host O atom near the interface of a-SiO$_2$ on a-InGaZnO$_4$ (model 2), 5.7 Å into the amorphous SiO2 from interface 1, total charge +1, reaction: O-H → H on another O, sought towards the channel's middle by DFT (r2SCAN) (remark: one path at one site in one model; may include a change elsewhere in the stack; not checked against measurements) → E$_a$ (forward) 1.03 eV, barrier height for the reverse reaction 1.18 eV, reaction energy ΔE$_r$ (E$_{FS}$ − E$_{IS}$) -0.15 eV
one Ni atom on free-standing monolayer 1H-WS2 with two neighbouring empty S columns by RPBE on r²SCAN+rVV10 geometries (remark: the same calculation in r2SCAN+rVV10 missed its lab check) → adsorption energy at the most stable site, relative to the isolated atom (positive = bound) 3.55 eV, relative energy of the permeation transition state (reference: isolated atom) -1.26 eV, ΔE at the most stable site, relative to an adatom on the defect-free sheet -1.18 eV, E$_{TS}$ for penetration vs. adatom on the pristine sheet 1.11 eV
+2 charge state of a peroxide created by self-trapping of holes in a-In-Zn-O (In-to-Zn ratio of 1 to 1), charge +2, as a peroxide ion, with O bonded to Zn at 1.99 Å, In at 2.46 Å, and O bonded to In at 2.16 Å, In at 2.22 Å by DFT (r2SCAN) (remark: a learned potential made the glass; the holes would rather be in the valence band) → oxygen–oxygen bond length 1.497 Å, highest harmonic LVM wavenumber of the defect in a rigid host 855 cm-1, mean QTAIM charge of those O atoms -0.72 e
gas-phase reaction SeCl(OH) → SeCl + OH by PBE0-D3(BJ) → length of the Se-O bond to the dissociating ligand before dissociation 1.773 Å, total Mayer-Wiberg bond order to the leaving ligand 0.93, relaxed force constant of the breaking bond 382 N/m, sum of Bader atomic charges over the leaving ligand in the reactant -0.46 e, electronic bond dissociation energy without fragment relaxation 288 kJ/mol
surface reaction CHCHCHCCCHO(ads) + O(ads) → CCHCHCCCHO(ads) + OH(ads) on Rh(211) by harmonic transition-state theory on RPBE//rev-vdW-DF2 → log10(k$_f$/s⁻¹) at 200 °C, per site at unit coverages -1.7, log10(k$_f$/s⁻¹) at 300 °C, per site at unit coverages 0.8, log10(k$_f$/s⁻¹) at 400 °C, per site at unit coverages 2.6, log10 of the reverse rate constant in s⁻¹ at 300 °C, per site at unit coverages -3.7
gas-phase dissociative ionization e⁻ + GaCl2(Me-amd) → GaCl2⁺ + Me-amd + 2 e⁻, Me-amd: N,N'-dimethylacetamidinato by PBE0-D3(BJ)//ωB97X-D3(BJ) (remark: not checked against measurements) → thermochemical threshold E$_{th}$(0 K) 12.18 eV
coherent epitaxial Au film on Pt(111) by rev-vdW-DF2 (remark: the same calculation in r2SCAN+rVV10 missed its lab check on wetting) → wetting energy per atom for monolayer 1 (relative to unstrained bulk metal, negative if wetting is favorable) -0.28 eV, ΔE per atom for adding monolayer 2 from unstrained bulk metal -0.03 eV, ΔE per atom for adding monolayer 3 from unstrained bulk metal 0.04 eV, excess surface energy of the monolayer-covered substrate over the bare substrate, bulk-metal reference -0.67 J/m^2, mean adatom binding energy in the first ML, gas-phase atom reference (positive = bound) 3.65 eV, ΔE$_{bury}$ per atom (first ML beneath one substrate layer) 0.30 eV
RuO(CH$_2$CHCH$_2$)(a) → RuO(a) + CH$_2$CHCH$_2$(a) on the ruthenium (0001) surface by optB88-vdW//rev-vdW-DF2 (remark: the same calculation in rev-vdW-DF2 missed its lab check) → activation energy from the adsorbed reactant 0.73 eV
amorphous InGaZnO4, H atom (of a hydroxyl; nearest O at 0.972 and 1.90 Å; its O has Ga at 2.00 Å (which has 5 O), Zn at 2.04 Å (5 O), In at 2.31 Å (5 O)) at interstitial H (charge -1; as a hydroxyl; nearest metals Ga at 2.3 Å, Ga at 2.4 Å, Zn at 2.4 Å, In at 2.6 Å and Zn at 2.7 Å) by DFT (r2SCAN) (remark: such values missed their lab check, which had only other elements; a learned potential made the glass; it may ionize in a larger cell; metals trap two of the electrons, and in HSE06 such forms are almost never as stable as charge +1; includes a lasting rearrangement of the glass) → ²H quadrupolar coupling constant (C_Q) 0.260 MHz, quadrupolar asymmetry 0.02
tetragonal dititanium nitride [P4$_2$/mnm, no. 136], vacancy-mediated nickel diffusion, on the Ti sublattice, in a pair with one Ti vacancy by PBEsol on r²SCAN geometries (remark: not checked against measurements) → solute–vacancy binding energy (positive = attractive) 0.53 eV
monoclinic ZrO2 [P21/c], La on Zr's site, charge 0, spin 1/2, about C1 symmetry, nucleus: Zr with 7 O at 2.01 to 2.34 Å, 2.12 Å from the atom with the most spin by PBEsol on HSE06 geometries (remark: a lower, rearranged state exists; the isotropic part is numerically unsure by about 3 MHz; the isotropic part lacks core polarization) → isotropic ⁹¹Zr HFCC 9.60 MHz
the aqueous cleavage of the Si-O bond of Si(OH)3-OSi(OH)3 (a cluster model of SiO2) by HF2⁻, no further explicit waters, etchant at 1 mol/L, associative path by LC-ωPBE-D3(BJ)/SMD//B3LYP-D4 (remark: this method missed its lab check; with so few waters the separated reactants lie too high, so the etchant seems too reactive) → Gibbs free energy of association of the separated reactants into the reactant complex at 25 °C -11.5 kJ/mol, G(TS1) − G(separated reactants) for Si–F formation at 25 °C 24.4 kJ/mol, relative Gibbs energy of the intermediate adduct (25 °C, separated reactants taken as zero) 9.7 kJ/mol, ΔG(TS2, Si–O cleavage + H transfer) vs. separated reactants at 25 °C 34.2 kJ/mol, G$_{rel}$ of the product complex (25 °C, reference: infinitely separated reactants) 4.2 kJ/mol
MnP-type nickel monosilicide [Pnma, no. 62], carbon at an interstitial site ($\mathrm{C_{i}}$), in the lowest-energy configuration along its migration path by DFT (r2SCAN) (remark: a rival form or path lies close; not checked against measurements) → algebraically smallest eigenvalue of P$_{ij}$, the elastic dipole tensor (positive if the crystal expands) 3.2 eV, median of the three elastic dipole tensor eigenvalues (positive when the crystal tends to expand) 7.9 eV, largest principal value of the elastic dipole tensor (positive for lattice expansion) 20.0 eV
clean (0001) surface of cobalt, surface Co atom (bonded to 9 Co, and to Cl of the adsorbate; level with the adsorbate-free surface's top heavy atom; one of 3 alike) beside the adsorbed product of the step HfCl4 → HfCl3* + Cl*, areal coverage of 1.19 per square nanometer by r²SCAN on r²SCAN+rVV10 geometries (remark: the product may have lower forms) → ground-state QTAIM charge of Co 0.13 e, Bader charge on Co in the core-hole state, including the charge of the hole 0.00 e, m$_{spin}$ at the Co site (ground state) 1.84 μB, Co atomic spin moment (core-hole state) 0.51 μB
gas-phase reaction SiCl(CH3)3 + SiH3OSiOSiH3 → Si(CH3)3(SiCl(OSiH3)2), second reactant: a molecular model of a twofold Si, which is a silylene; surface modeled: silica by PBE0-D3(BJ)//ωB97X-D3(BJ) (remark: not checked against measurements) → ΔH‡(298 K) relative to separated reactants on the singlet surface 43.6 kJ/mol
m-phase HfO$_2$ (P21/c) containing yttrium at 6.25% and tantalum at 6.25% of all cations, coherent with the (001) plane of the polar phase at 0% biaxial strain, in its own most stable orientation, one SQS supercell (Hf$_{28}$Y$_2$Ta$_2$O$_{64}$) by r²SCAN+rVV10 → mean Z* of Y 3.96 e, mean Z* of Hf 5.15 e, mean Z* of Ta 6.19 e, mean Z* of O -2.57 e
a-GaZnO (Ga:Zn = 1:1), O atom (bonded to 1 Ga and 3 Zn; 2.75 Å from the defect) at an O vacancy holding one H (charge -1; as H on metal; the missing O was bonded to 1 Ga and 3 Zn; nearest metals Ga at 1.5 Å, Zn at 1.7 Å, Zn at 1.8 Å, Zn at 2.0 Å and Ga at 3.3 Å) by DFT (r2SCAN) (remark: such values missed their lab check; a learned potential made the glass; metals trap two of the electrons, and in HSE06 such forms are almost never as stable as charge +1) → ¹⁷O C_Q 2.16 MHz, quadrupolar asymmetry 0.55
(10$\bar{1}$4)-oriented FeCl$_2$ surface, reaction Fe* + PMe3(g) → Fe(PMe3)* at a top Fe atom (originally bonded to 5 Cl), lateral cell area of 1.50 nm² by RPBE//r²SCAN+rVV10 (remark: not checked against measurements; its electronic state is in doubt) → ligand-uptake reaction energy -0.56 eV
pristine ($\bar{1}$11) facet of m-HfO$_2$, N atom (in C6H16NSi; bonded to 2 C and Si) of reacted SiH3(NiPr2) (split into C6H16NSi (on O) and H (on Hf)), areal coverage of 0.76 per square nanometer by r²SCAN ΔSCF on r²SCAN+rVV10 geometries (remark: not checked against measurements; other products may be lower) → N 1s photoelectron binding-energy shift ΔE$_b$, taking N bonded to 2 C and Si in gaseous SiH$_3$(NiPr$_2$) as zero -0.03 eV, initial-state part of the N 1s shift (relative to N bonded to 2 C and Si in gaseous SiH3(NiPr2)) 1.18 eV, final-state (screening) part of the N 1s shift (relative to N bonded to 2 C and Si in gaseous SiH3(NiPr2)) -1.21 eV
bare W(110), reaction Ru(tmm)(CO)3 → Ru(tmm)(CO)2* + CO* (Ru(tmm)(CO)3 = tricarbonyl(trimethylenemethane)ruthenium) at a full inhibitor layer of trimethoxy(propyl)silane (bound by Si(nPr)(OMe)3 → SiC5H13O2* + CH2O* + ½ H2; 2.0 per nm²), 1.48 nm² cell, gas at 10 Pa by transition-state theory on optB88-vdW//r²SCAN+rVV10 (remark: not checked against measurements; a spectator ligand has slipped on or left its metal; from a constrained structure, not a true saddle; other bonds change too; the inhibitors move aside, over an unknown barrier; the product can fall back, so it assumes a further step that takes 1 s; the top may be a constrained point on the way into the layer; with estimated vibrations) → log10 of the site-normalized net reaction rate in s⁻¹ at 150 °C, with competing channels neglected -19.1, log10 of the site-normalized net reaction rate in s⁻¹ at 250 °C, with competing channels neglected -16.2, log10 of the site-normalized net reaction rate in s⁻¹ at 350 °C, with competing channels neglected -15.7
cubic Cu$_5$Lu, DFT-r2SCAN optimised crystal structure by DFT-PBEsol → ρ₀λ product (constant mean free path approximation) 14.4 ×10⁻¹⁶ Ω m²
Cl atom loss from gaseous IrCl2(NH2) to form IrCl(NH2) by r²SCAN-D4//ωB97X-D3(BJ) (remark: not checked against measurements; includes a large, rough spin-orbit shift; a ground state's spin is unsure) → bond dissociation energy at 0 K 3.28 eV
an isolated pair of neutral Ti and Cs atoms, lowest electronic state found, relative to the separate atoms by scalar-relativistic CCSD(T) (remark: not checked against measurements) → pair potential V(r) at r = 0.9 Å 277.7 eV, pair potential V(r) at r = 1 Å 187.1 eV, pair potential V(r) at r = 1.1 Å 125.0 eV, pair potential V(r) at r = 1.2 Å 85.13 eV, pair potential V(r) at r = 1.3 Å 58.72 eV, pair potential V(r) at r = 1.4 Å 41.15 eV
elementary step CH$_3$C(CH$_3$)NCCH$_3$* + * → CH$_3$C(CH$_2$)NCCH$_3$* + H* on θ-CuAl$_2$(001) with Al termination by rev-vdW-DF2 (remark: not checked against measurements) → ΔE$_r$ (each adsorbed species calculated separately) 0.13 eV
amorphous Al2O3 between TiN(001) electrodes, O atom (bonded to 4 Al at 1.89 to 2.03 Å; 3.9 Å into the amorphous Al2O3 from the electrode's outer plane) in a stack by DFT (r2SCAN) (remark: one small model of the interface; the stack has a lower, rebuilt form) → ground-state QTAIM charge of O -1.73 e, electron gain on the core-hole atom in bands within about 1 eV of the Fermi level 0.00
a free-standing (-201) film of 6 cation layers cut from β (C2/m) Ga2O3, indexed on a 12.2 × 3.0 × 5.8 Å cell, in-plane lattice relaxed, with areas as cut, bare by r²SCAN+rVV10 (remark: the same calculation in HSE06 missed its lab check; the k-mesh can miss a band edge) → ionisation potential from the bulk valence band maximum averaged over the two faces 8.30 eV
amorphous indium gallium zinc oxide with an atomic ratio of In:Ga:Zn = 4:1:1, O atom (neighbours Ga at 1.82 Å (which has 4 O), Zn at 1.85 Å (4 O), In at 2.22 Å (4 O); 3.37 Å from the defect) at an O vacancy (charge 0; the missing O was bonded to 3 In and 1 Ga; nearest metals Ga at 1.5 Å, In at 1.8 Å, In at 2.3 Å, In at 2.8 Å and In at 3.8 Å), broadened by 1 eV, energy scale aligned to the experimental peak of ZnO by r²SCAN with a full core hole (remark: such values missed their lab check; a learned potential made the glass) → E$_{onset}$ (O K-edge, σ = 0.25 Mb) 531.82 eV, O K-edge XAS centroid (528–548 eV) 538.81 eV, photon energy of the 1st of 6 absorption maxima at the oxygen K edge 533.1 eV, E$_{peak}$ (O K-edge XAS, 2nd of 6 peaks) 534.9 eV, O K-edge photoabsorption peak location (no. 3 of 6) 536.7 eV, O K-edge XAS peak position (4th of 6 peaks) 538.7 eV
gas-phase electron-impact dissociative ionization e + SiHFBrI → SiHFBr⁺ + I + 2e by CCSD(T)//ωB97X-D3(BJ) (remark: not checked against measurements) → thermochemical threshold E$_{th}$(0 K) 11.07 eV
amorphous indium gallium zinc oxide with an atomic ratio of In:Ga:Zn = 2:3:1, O atom (bonded to 2 In, 1 Ga and 1 Zn at 1.95 to 2.26 Å), quenched structure 2, no defects by HSE06 on r²SCAN geometries (remark: such values missed their lab check; a learned potential made the glass) → ¹⁷O C_Q 2.71 MHz
clean RuAl(110), C atom (bonded to H, 2 C and Ru; one of 8 alike) of intact adsorbed RuCp2, areal coverage of 1.00 per square nanometer by r²SCAN ΔSCF on r²SCAN+rVV10 geometries (remark: not checked against measurements; at best metastable, as a reacted form is lower; the hole is probably overscreened in this small cell; a charge-transfer final state, so the main line may lie higher) → binding-energy shift ΔE$_B$ of the C 1s level from that of C bound to H, 2 C and Ru in gaseous Cp2Ru after addition of the adsorbate-free surface's work function φ -0.02 eV, final-state (screening) part of the C 1s shift (relative to C bonded to H, 2 C and Ru in gaseous RuCp2, after adding the adsorbate-free surface's work function) -1.36 eV
polar orthorhombic (Pca21) ZrO2 with Ge on 6.25% of the cation sites, stress-free, one quasi-random Zr30Ge2O64 cell by hybrid DFT (HSE06) (remark: not checked against measurements) → ⟨ε$_∞$⟩ 4.63
Si-substituted Pca2₁ Hf$_{0.5}$Zr$_{0.5}$O$_2$, 6.25% of cation sites, (111)-oriented film at 0% epitaxial strain, biaxial, one Hf$_{15}$Zr$_{15}$Si$_2$O$_{64}$ special quasirandom structure, uniform switching in which polar layers become spacers and vice versa by DFT (r2SCAN) (remark: not checked against measurements) → ΔE between final and initial polarization states, E$_{final}$ − E$_{initial}$, with dopants kept on their original sites -1.9 meV per formula unit, P$_s$ = ΔP/2 along the c axis 38.9 μC cm⁻²